Q: What does r2SCAN meta-GGA give for the (10-10) surface of MgAu2AgAl2 (P-3m1) (3.9 Å film)?
A: The electron work function is 4.11 eV.